DFT results

| compound | space group | functional | result |
|---|---|---|---|
| Si₂GeO₆ | C2 | DFT-PBE | highest zone-centre vibration of the computed cell 1091 cm⁻¹; energy of mixing from SiO2 and GeO2 in the P3221 structure 11.64 meV/atom |
| VGaSrBaO₆ | F4̄3m | DFT-PBEsol | highest zone-centre vibration of the computed cell 753.7 cm⁻¹; hole mass (harmonic mean over directions) 1.153 m_e |
| SnCSi₁₀ | Cm | GFN1-xTB (tight binding) | highest zone-centre vibration of the computed cell 601.8 cm⁻¹ |
| GaAlIn₆N₈ | Cm | PET-OMat-S (machine-learned potential) | highest zone-centre vibration of the computed cell 573.0 cm⁻¹ |
| AlBP2 | R3m | DFT-PBE | highest zone-centre vibration of the computed cell 696.2 cm⁻¹ |
| Si₃Ge | P4̄m2 | GFN1-xTB (tight binding) | highest zone-centre vibration of the computed cell 435.9 cm⁻¹; energy of mixing from Ge and Si in the Fd-3m structure -71.82 meV/atom |
| KAlTe2 | I4/mcm | DFT-PBE | highest zone-centre vibration of the computed cell 330.4 cm⁻¹ |
| Ga₂Sb₂SeSTe₄ | Imm2 | PET-OMat-S (machine-learned potential) | highest zone-centre vibration of the computed cell 182.3 cm⁻¹ |
| Hf2ZrSnO8 | I-42m | SevenNet-l3i5 (machine-learned potential) | highest zone-centre vibration of the computed cell 691.9 cm⁻¹ |
| potassium tantalate (KTaO₃) | Amm2 | PET-MAD-S 1.6 (machine-learned potential) | highest zone-centre vibration of the computed cell 885.2 cm⁻¹ |
| β-quartz germanium dioxide | - | DFT-PBE | highest zone-centre vibration of the computed cell 974.3 cm⁻¹ |
| Ge₈SnSi | Cm | DFT-r2SCAN | highest zone-centre vibration of the computed cell 383.3 cm⁻¹; energy of mixing from Ge4Si and Ge4Sn in the Imm2 structure 5.595 meV/atom |
| WMoO₆ | P4mm | MACE-MPA-0 (machine-learned potential) | highest zone-centre vibration of the computed cell 964.4 cm⁻¹ |
| zinc-blende gallium antimonide | - | DFT-PBEsol | highest zone-centre vibration of the computed cell 222.5 cm⁻¹ |
| InGa3Te4 | I-42m | DFT-PBEsol | highest zone-centre vibration of the computed cell 203.1 cm⁻¹ |
| Zr₄Se₃S₅ | P1 | DFT-r2SCAN | highest zone-centre vibration of the computed cell 374.8 cm⁻¹; energy of mixing from ZrS2 and ZrSe2 in the P21/c structure 17.27 meV/atom; hole mass (harmonic mean over directions) 0.434 m_e |
| HfGeO4 | F222 | DFT-PBE | highest zone-centre vibration of the computed cell 826.8 cm⁻¹ |
| AlGaNP | P222₁ | DFT (LDA) | highest zone-centre vibration of the computed cell 558.0 cm⁻¹ |
| SnZr₂SrBa₂O₉ | P3m1 | MACE-MPA-0 (machine-learned potential) | highest zone-centre vibration of the computed cell 744.0 cm⁻¹; energy of mixing from Ba2SrZr3O9 and Ba2SrSn3O9 in the P-3m1 structure -13.10 meV/atom |
| Ti3GeAs4O2 | P1 | DFT-PBE | highest zone-centre vibration of the computed cell 682.6 cm⁻¹ |
| Sn₂SeS | P4/mmm | DFT-r2SCAN | highest zone-centre vibration of the computed cell 96.78 cm⁻¹ |
| luzonite-type Ga₃InN₄ | - | DFT-PBE | highest zone-centre vibration of the computed cell 631.4 cm⁻¹; energy of mixing from GaN and InN in the F-43m structure 40.41 meV/atom |
| B₄SbP₃ | P4̄3m | PBE+D4 | highest zone-centre vibration of the computed cell 799.5 cm⁻¹; energy of mixing from BP and BSb in the F-43m structure 120.6 meV/atom |
| Nb4SiCN2 | I4/mmm | PET-MAD-S 1.6 (machine-learned potential) | highest zone-centre vibration of the computed cell 675.4 cm⁻¹ |